DFT results

r²SCAN predicts that the (100) surface of SrAgZnSi2 (I-4m2) (8.5 Å film) has a work function Φ of 3.60 eV.
HSE gives La3Pt2CuIn3 (P-62m, #189) a DOS near EF (about ±0.4 eV) of 0.491 states/eV per atom.
r²SCAN predicts that CsRb3Tl2Cl10 (Pmm2, #25) (remark: doubtful) has a reciprocal of the direction-averaged inverse hole effective mass of 1.860 m_0.
r²SCAN predicts that an Au dopant on a Pd site in MnFe5PtPd (Amm2, #38) (1 in 4) has a ΔE_sub of 0.48 eV.
GGA-PBEsol gives Ga substituting for Hg in Cu2HgSiSe2Te2 (Fmm2) (1 in 4) a DOS near EF (about ±0.4 eV) of 0.107 states/eV per atom.
HSEsol predicts that a (100)-oriented slab of RuRh8 (about 8 Å thick ({110} on the underlying cubic axes)) has a theoretical E_gap of 0.00 eV.
GGA-PBEsol predicts that the (110) surface of VMn2As (Fm-3m, #225) (16.0 Å film) (remark: doubtful) has a mean nearest-neighbour distance of 2.416 Å, an extent of the slab's atomic coordinates along the surface normal of 14.39 Å and a smallest interatomic separation of 2.364 Å.
r2SCAN+D3(BJ) predicts that the (001) surface of CaMg2Cu2 (C2/m, #12) (10.0 Å film) has a surface formation energy of 1.09 J/m2.
r2SCAN+SOC gives Sc5AsTe5 (C2/m, #12) (remark: doubtful: it includes the strain energy of another functional's geometry) a heat of formation of -1.45 eV/atom.
LDA predicts that Nb2MoCo (Fm-3m, #225) has a net magnetic moment μ of 0.21 μB/atom.
GGA-PBEsol predicts that the (11-20) surface of ScRu2CoGa4 (R-3m, #166) (8.5 Å film) has a work function Φ of 4.52 eV.
rVV10 gives a 2D form of WMoS4 (Cmm2, #35) (3 layers) an energy of cleavage of 0.46 J/m2.
r²SCAN predicts that the (110) surface of Sr2HgGe (Fm-3m) (5.5 Å film) has an E_vac − E_CBM of 2.71 eV.
r²SCAN predicts that a Pb dopant on a Ga site in D03 Fe3Ga (1 in 8) has an a-axis lattice constant of 5.841 Å, an average bond length at the dopant site (8 nearest neighbors) of 2.629 Å and a change in average atomic volume of 2.437 %.
r2SCAN+rVV10 predicts that V4Nb2MoWTe16 (Amm2, #38) has a cell volume per atom of 26.2 Å³ per atom.
TM gives half-Heusler TiNiSb a DOS near EF (about ±0.4 eV) of 1.147 states/eV per atom.